Simulation summary

[transition-state theory on rev-vdW-DF2//r2SCAN+rVV10] hydroxylated m-HfO₂(1̄11) (2.3 terminal OH/nm², 2.3 bridging OH/nm²), reaction OH* + BuSH → SBu* + H2O (BuSH = butanethiol), 1.31 nm² cell, gas at 10 Pa (remark: this method missed its lab check on sticking probabilities; a lower path may exist; with estimated vibrations): log10 of the site-normalised net rate (s⁻¹) at 150 °C, parallel reactions not considered = 1.5, log10 of the site-normalised net rate (s⁻¹) at 250 °C, parallel reactions not considered = 1.6, log10 of the site-normalised net rate (s⁻¹) at 350 °C, parallel reactions not considered = 1.7, log10 of the site-normalised net rate (s⁻¹) at 450 °C, parallel reactions not considered = 1.7
[transition-state theory on rev-vdW-DF2//r2SCAN+rVV10] bare W(110), reaction SiH3(NiPr2) → SiH3* + NiPr2* (SiH3(NiPr2) = (diisopropylamino)silane) at a full inhibitor layer of butanethiol (bound by BuSH → C4H9S* + ½ H2; 6.1 per nm²), 1.48 nm² cell, gas at 10 Pa (remark: not checked against measurements; from a constrained structure, not a true saddle; the final products' energy is unknown; the inhibitors move aside, over an unknown barrier; with estimated vibrations): log10 of the site-normalised net rate (s⁻¹) at 150 °C, parallel reactions not considered = -82.4, log10 of the site-normalised net rate (s⁻¹) at 250 °C, parallel reactions not considered = -67.0, log10 of the site-normalised net rate (s⁻¹) at 350 °C, parallel reactions not considered = -56.5
[transition-state theory on r2SCAN+rVV10] bare TiN(100) surface, reaction Ru(cymene)(chd) → Ru(cymene)* + chd* (Ru(cymene)(chd) = (1,3-cyclohexadiene)(p-cymene)ruthenium) at a full inhibitor layer of acetylacetone (enol) (bound by Hacac → C5H7O2* + ½ H2; 3.4 per nm²), 1.78 nm² cell, gas at 10 Pa (remark: not checked against measurements; a surface atom is drawn up, over an unknown barrier; from a constrained structure, not a true saddle; its electronic state is in doubt; the final products' energy is unknown; with estimated vibrations): log10 of the site-normalised net rate (s⁻¹) at 150 °C, parallel reactions not considered = -78.2, log10 of the site-normalised net rate (s⁻¹) at 250 °C, parallel reactions not considered = -63.7, log10 of the site-normalised net rate (s⁻¹) at 350 °C, parallel reactions not considered = -53.9
[transition-state theory on optB88-vdW//r2SCAN+rVV10] amorphous SiO₂ surface bearing 4.1 OH groups per nm², reaction [C2H3O2]* + Mo(PhEt)2 → [C2H3O2]Mo(PhEt)* + PhEt (Mo(PhEt)2 = bis(ethylbenzene)molybdenum) at a full inhibitor layer of acetic acid (bound by AcOH + OH* → C2H3O2* + H2O; 3.4 per nm²), less one molecule per cell,, 1.45 nm² cell, gas at 10 Pa (remark: not checked against measurements; a structure isn't fully relaxed; from a constrained structure, not a true saddle; one patch of a glass that a learned potential made; the constraint may raise the top; the products lie above the transition state; the separated products may be too high; the slab has a lower form; with estimated vibrations): log10 of the site-normalised net rate (s⁻¹) at 150 °C, parallel reactions not considered = -11.5, log10 of the site-normalised net rate (s⁻¹) at 250 °C, parallel reactions not considered = -8.7, log10 of the site-normalised net rate (s⁻¹) at 350 °C, parallel reactions not considered = -7.3
[transition-state theory on rev-vdW-DF2//r2SCAN+rVV10] bare ruthenium(0001), reaction Hf(NMe2)4 → C8H23HfN4* + H* (by C-H scission; Hf(NMe2)4 = tetrakis(dimethylamido)hafnium) at a full inhibitor layer of phenol (bound by phenol → C6H5O* + ½ H2; 2.5 per nm²), less one molecule per cell,, 1.57 nm² cell, gas at 10 Pa (remark: not checked against measurements; an unconfirmed saddle; assumes that the H is carried off; with estimated vibrations): log10 of the site-normalised net rate (s⁻¹) at 150 °C, parallel reactions not considered = -1.5, log10 of the site-normalised net rate (s⁻¹) at 250 °C, parallel reactions not considered = -2.5, log10 of the site-normalised net rate (s⁻¹) at 350 °C, parallel reactions not considered = -3.1
[transition-state theory on rev-vdW-DF2//r2SCAN+rVV10] bare Cu(111), reaction [C5H4N]* + Ru(PhEt)(Et-chd) → [C5H4N]Ru(PhEt)* + Et-chd (Ru(PhEt)(Et-chd) = (1-ethyl-1,4-cyclohexadiene)(ethylbenzene)ruthenium) at a full inhibitor layer of pyridine (bound by pyridine → C5H4N* + ½ H2; 4.7 per nm²), less one molecule per cell,, 1.48 nm² cell, gas at 10 Pa (remark: not checked against measurements; from a constrained structure, not a true saddle; with estimated vibrations): log10 of the site-normalised net rate (s⁻¹) at 150 °C, parallel reactions not considered = -24.3, log10 of the site-normalised net rate (s⁻¹) at 250 °C, parallel reactions not considered = -19.6, log10 of the site-normalised net rate (s⁻¹) at 350 °C, parallel reactions not considered = -16.3